DFT results

## AuBa (100) [Pnma, orthorhombic], film 16.5 angstroms in thickness
PBEsol results
DOS within ~0.2 eV of E_F: 0.725 states/eV per atom

## Ag4Tl4S6TeSe [P1]
PBEsol results
ΔH_f: -0.1 eV per atom

## Zr4Al [I4/m], (110) surface, 19.8 Å film
PBEsol results
computed VBM–CBM gap: 0.0 eV

## Fe4Mn (010) [Fmmm, orthorhombic], film 3.9 angstroms in thickness
AM05 results
remark: doubtful
E_vac − E_F: 4.6 eV

## S3Se4Sn4Te [Pm, monoclinic], neutral sulfur-on-selenium antisite (site 2 of 4), 24-site supercell, all Δμ = 0 relative to the elemental phases
mBEEF results
remark: doubtful: it includes the strain energy of another functional's geometry
energy of formation: -0.2 eV

## GeLi4Pb2S4Se4Sn [P2, monoclinic]
r²SCAN results
ΔH_f: -0.9 eV per atom

## GaMgPd (100) [I4mm, tetragonal], film 4.9 angstroms in thickness
PBEsol results
E_vac − E_F: 4.1 eV

## Mo3SeTe7V [P3m1, trigonal], bromine replacing tellurium (site 6 of 7), on 1 of 21 sublattice sites
r2SCAN+rVV10 results
remark: doubtful
cell spin magnetic moment: 4 μ_B
highest spin moment of any atom: 1.562 μ_B

## AuCaSr2 [Cmcm, orthorhombic], yttrium replacing calcium, on 1 of 6 sublattice sites
WC results
DOS within ~0.4 eV of E_F: 1.043 states/eV per atom

## Sr2Au5Al5 [Pmmm], Ag substituting for Au (next to 6 Al), 1 in 10
HSE06 results
DOS within ~0.4 eV of E_F: 0.312 states/eV per atom

## CdCl6SbTl [P312, trigonal]
PET-OMat-S (machine-learned potential) results
remark: without LO-TO splitting
ω_max(Γ): 237 cm^-1

## Hg2NBr [P63/mmc], Te substituting for Br (6-fold site), 1 in 8
PBEsol results
remark: doubtful: the moment doesn't fit the electron count, so bands are partly filled on this k-mesh
cell spin magnetic moment: 0.625 μ_B
highest spin moment of any atom: 0.357 μ_B

## Al3GaNi3 [R-3m, rhombohedral]
MACE-MPA-0 (machine-learned potential) results
C44: 52.65 GPa
highest Γ-point phonon frequency of the simulation cell: 368.2 cm^-1
Hill-averaged Poisson ratio: 0.313
polycrystalline longitudinal sound velocity: 6.181 km/s
polycrystalline transverse sound velocity: 3.226 km/s
Θ_D (elastic): 451.2 K

## HfMn4V [F-43m, cubic], zirconium replacing hafnium, on 1 of 4 sublattice sites
TM results
remark: doubtful: it includes the strain energy of another functional's geometry
substitution energy: 0.3 eV

## BaSiSe3 [C2/m], (001) surface, 10.7 Å film
HSE06 results
computed VBM–CBM gap: 3.3 eV

## C3Si4Sn [R3m, rhombohedral], neutral silicon vacancy (next to 1 C), 32 atoms/cell
PBEsol results
DOS within ~0.4 eV of E_F: 0.126 states/eV per atom